PBEsol+DMFT predicts that tetragonal MnPt<sub>7</sub>Ge<sub>2</sub>Bi<sub>2</sub> (No. 139) has a largest long-lived d-shell local moment in the paramagnetic state of 3.866 Bohr magnetons and a largest instantaneous d-electron local moment of 3.980 Bohr magnetons.
LDA predicts that a (110) slab of monoclinic FeCr<sub>2</sub>Se<sub>4</sub> (No. 12) (6.8 Å thick film) has a workfunction of 4.95 eV.
HSE06+D3(BJ) gives an isolated sheet of monoclinic VSnSSe<sub>3</sub> (No. 6) (2 layers thick) a maximum site-projected spin moment of 1.366 Bohr magnetons.
r2SCAN predicts that germanium incorporated on the gallium sublattice (Ge<sub>Ga</sub>) in tetragonal AuZn<sub>4</sub>Ga (No. 123) (site fraction 1/4) has an a-axis lattice constant of 3.460 Å, a c-axis length of 7.798 Å, a mean dopant-site bond length (CN = 10) of 2.750 Å and a change in average atomic volume of 0.652 %.
WC gives Bi substituting for Nb in Nb2AlC MAX phase (P63/mmc) (1 in 16) a density of states within about 0.4 eV of the Fermi energy of 0.407 states/eV per atom.
r²SCAN+D3(BJ) predicts that an isolated sheet of monoclinic ordered In<sub>2</sub>S<sub>1.5</sub>Se<sub>1.5</sub> (No. 6) (2 layers thick) (remark: doubtful) has an electron affinity χ of 4.42 eV.
mBEEF gives cadmium incorporated on the silicon sublattice (Cd<sub>Si</sub>) in cubic SiC<sub>2</sub>N<sub>4</sub> (No. 224) (site fraction 1/4) (remark: doubtful: it includes the strain energy of another functional's geometry) a substitutional energy of 6.05 eV.
HSE06 gives monoclinic AlGa<sub>5</sub>P<sub>2</sub>As<sub>4</sub> (No. 12) a volume of 18.1 A^3/atom.
HSE06 predicts that monoclinic PdGeBi (No. 12) (remark: doubtful: it includes the strain energy of another functional's geometry) has a ΔE<sub>f</sub> of -0.27 eV per atom.
r²SCAN+D3(BJ) gives phosphorus incorporated on the bismuth sublattice (P<sub>Bi</sub>) in tetragonal MgBi<sub>2</sub>O<sub>6</sub> (No. 136) (site fraction 1/8) a calculated maximum bandgap in the neighbourhood of the Fermi energy of 0.266 eV and a calculated electronic gap between occupied and empty levels of 0.019 eV. Experimentally, undoped MgBi2O6 (P42/mnm) has an optical gap of 1.8 eV (diffuse reflectance).
PBEsol gives monoclinic Hf<sub>3</sub>Zr<sub>2</sub>CN<sub>4</sub> (No. 12) a density of states within about 0.4 eV of the Fermi energy of 0.282 states/eV per atom.
SCAN+rVV10 predicts that neutral xenon at an interstitial site (Xe<sub>i</sub>) in orthorhombic Sr<sub>4</sub>AuZn<sub>3</sub> (No. 25) (supercell of 32 atoms) has a density of states within about 0.4 eV of the Fermi energy of 0.727 states/eV per atom.